DFT results

In4NPAs2 (space group P1), P1 order with 58% unlike pairs; r2SCAN+D3(BJ)-ATM (remark: doubtful: it includes the strain energy of another functional's geometry); energy relative to the Cm order with 46% unlike pairs: -10.01 meV/atom
ordered SnS₀.₇₅Se₁.₂₅ (space group No. 8), Cm order with 54% unlike pairs; PET-OMat-S+D3(BJ) (machine-learned potential); energy relative to the Cm order with 46% unlike pairs: 0.847 meV/atom